Simulation summary

compound & space group & system & method & remark & result \\
\hline
(110)-oriented Sn₂NiRuTa₂ surface & I-42d, #122 & 6.4-Å-thick slab & r²SCAN & - & γ_surf 2.17 J/m2 \\
PtCo₂Fe & P4mm, #99 & - & HSEsol & - & net spin moment 1.88 μB/atom \\
(110)-oriented Cu₂Ge₃O₈ surface & C2/m, #12 & 9.7-Å-thick slab & HLE16 & not the ground state & valence band maximum below the vacuum level 8.31 eV \\
Rb₄SiO₄ & P-1, #2 & - & PBEsol & - & mean atomic volume 19.8 Å³/atom \\